Simulation summary

Task: estimate the MS0 result for a Mg atom occupying an In lattice site (10-fold site) in AgIn₃ [Pm3̄m] (1 in 18).
Answer: substitution energy -0.28 eV

Q: What does MACE-MPA-0 (machine-learned potential) give for Cd substituting for Hg (site 2 of 2) in Hg2Zn3Se4Te [Cm] (1 in 6)?
A: The substitution energy is -0.87 eV.

Task: estimate the PET-OMat-S (machine-learned potential) result for a Ti atom occupying a Sc lattice site (next to 3 Ga, 1 Ni, 4 Ru and 6 Sc) in Sc₄Ru₂NiGa [R3̄m] (1 in 16).
Answer: substitution energy 0.11 eV

Task: estimate the GGA-PBEsol result for Ca substituting for La in tetragonal LaVO4 [I41/amd] (1 in 6).
Answer: substitution energy 4.27 eV

Task: estimate the r²SCAN+SOC result for a Li atom occupying a Ga lattice site in Ba₃Ga₂Al₃ [P6₃/mmc] (1 in 8).
Answer: substitution energy 1.41 eV

Task: estimate the SOGGA result for a vanadium atom occupying a Si lattice site in orthorhombic beryllium silicon nitride [Pna2₁] (1 in 8).
Answer: substitution energy 2.58 eV

Task: estimate the SOGGA result for a Ga atom occupying a Zn lattice site in Ca₅ZnO₆ [C2/m] (1 in 4) (remark: doubtful: it includes the strain energy of another functional's geometry).
Answer: substitution energy 0.85 eV

Q: What does r²SCAN give for Rh substituting for Cu (site 2 of 2) in Cu2ZnGeTe4 [I-4] (1 in 8) (remark: doubtful)?
A: The substitution energy is 0.77 eV.